Calculated properties

| Formula | Space group | Method | Remark | Formation enthalpy [eV/atom] |
|---|---|---|---|---|
| orthorhombic C3H20N4O10 | No. 42 | SevenNet-l3i5+D3(BJ) (machine-learned potential) | - | -0.9 |
| LaLuO3 | Imma | r2SCAN-L | - | -3.7 |
| Sr4ZnCdPb4O2S12 | P-4 | r2SCAN | - | -1.2 |
| orthorhombic Al3As2Sb | No. 71 | PBEsol | - | -0.1 |
| tetragonal LuScRh2Te2 | No. 115 | HSE06 | doubtful: it includes the strain energy of another functional's geometry | -1.4 |
| rhombohedral Ta3MoC4 | No. 166 | PBEsol | - | -0.5 |
| Mg4HfGeO8 | C2/m | SevenNet-l3i5 (machine-learned potential) | - | -2.6 |
| hexagonal CaRh3Si2 | No. 191 | LDA | - | -1.0 |
| tetragonal ordered Hf3Zr0.5Ti0.5As | No. 123 | r2SCAN+D3(BJ) | - | 0.1 |
| tetragonal MgIrLi2 | No. 139 | PET-OMat-S (machine-learned potential) | - | -0.1 |
| Cd4As3P5 | P1 | LAK | doubtful: it includes the strain energy of another functional's geometry | -0.2 |
| rhombohedral In4Al3As4P3 | No. 160 | PBEsol | - | -0.3 |
| rhombohedral ordered In0.5Ga1.5NAs | No. 160 | PBEsol | - | 0.0 |
| tetragonal In2SnF4 | No. 139 | rev-vdW-DF2 | - | -2.0 |
| rhombohedral Cd7STe6 | No. 160 | r2SCAN | - | -0.6 |
| hexagonal WV2S4Se2 | No. 187 | rev-vdW-DF2 | - | -0.9 |